Computed values

HISS+SOC gives the (100) face of barium zinc aluminum germanide BaZn₂AlGe (space group No. 107) (film 8.9 angstroms in thickness) a workfunction of 3.41 eV.
r²SCAN predicts that the (101) face of lanthanum vanadium nitride La₃V₂N₆ (space group No. 139) (film 3.8 angstroms in thickness) has a workfunction of 2.41 eV.
r²SCAN gives a film, in (100) orientation, of calcium copper phosphide CaCuP₂ (about 10 Å thick, orientation given in the ordered crystal's axes, with strontium in place of the outermost calcium) a workfunction of 3.73 eV.
HSE06 gives the (11-20) face of AuCu₃Sn₂Bi₂ intermetallic (space group No. 156) (film 10.7 angstroms in thickness) a workfunction of 4.34 eV.
r²SCAN gives the (101) surface of PdAg4Zn5 (space group P4/mmm) (9.1 Å film) a workfunction of 4.08 eV.
LDA predicts that the (100) surface of Nb2Au (space group P4/nmm) (5.0 Å film) has a workfunction of 3.71 eV.
r²SCAN predicts that the (100) face of lanthanum palladium phosphide La₂Pd₄P₃ (space group No. 119) (film 6.2 angstroms in thickness) has a workfunction of 3.94 eV.
LDA predicts that a film, in (110) orientation, of ZrPd₂In intermetallic (roughly 7 Å in thickness, outermost In sites occupied by Al) has a workfunction of 4.18 eV.
r²SCAN predicts that the (100) surface of SrLa7 (space group Immm) (9.2 Å film) has a workfunction of 2.75 eV.
GGA-PBEsol predicts that the (110) face of Pd₈ZnIn₂ intermetallic (space group No. 12) (film 3.9 angstroms in thickness) has a workfunction of 4.71 eV.
GGA-PBEsol predicts that the (11-20) surface of Hf2Ti2C3N (space group R-3m) (4.7 Å film) has a workfunction of 3.78 eV.
HSE06 predicts that the (10-11) face of hexagonal zirconium monoxide (film 10.4 angstroms in thickness) has a workfunction of 3.10 eV.